Calculated properties

crystal & symmetry & theory & result \\
\hline
TiSnS2 & R-3m & r²SCAN & width of the hyperbolic frequency range 0.19 eV; average interband ε₂ between 800 and 2500 nm 22 \\
SnO (tin(II) oxide) & No. 29 & r2SCAN+rVV10 & conduction-band effective mass 0.53 m₀ \\
BaAg2SiTe2S2 & C2 & r2SCAN+rVV10 & calculated density 5.41 g/cm3 \\
Cs$_{2}$PbGeO$_{4}$ & No. 59 & r2SCAN shifted to the HSE06 gap & n (E ∥ a, λ = 589 nm) 1.94; real part of the refractive index for E ∥ b at 589 nm 1.95; n$_{c}$(589 nm) 1.90 \\